DFT results

| Compound | Symmetry | Case | Method | Result |
|---|---|---|---|---|
| A-site-ordered perovskite SrCu3Ru4O12 | - | - | vdW-DF-C09 | D(E) averaged from about 0.4 eV below to about 0.4 eV above E_F 0.779 states/eV per atom; largest single-site spin moment (m_max) 0.001 Bohr magnetons |
| MgZnSe2 | Pmn21 | - | SevenNet-0+D3(BJ) (machine-learned potential) | atomic volume 24.3 Å3/atom |
| Cu1 Fe1 Ni6 | No. 65 | - | SevenNet-0 (machine-learned potential) | ΔH_f 0.00 eV/atom |
| Ni1 Pt1 Si1 | No. 216 | - | LDA | D(E) averaged from about 0.2 eV below to about 0.2 eV above E_F 0.582 states/eV per atom; Fermi velocity averaged over the Fermi surface 6.895 10⁵ m/s |
| Al2 Ti1 | No. 65 | - | PBE | D(E) averaged from about 0.2 eV below to about 0.2 eV above E_F 0.440 states/eV per atom |
| YSc2Ga3N6 | Cm | - | r2SCAN | atomic volume 11.3 Å3/atom |
| Si1 Sn1 | No. 8 | - | PET-OMat-S (machine-learned potential) | atomic volume 27.5 Å3/atom |
| O4 Si1 Sn1 | No. 5 | +1% uniaxial strain along [001] | PBE | electron effective mass 0.66 m₀ |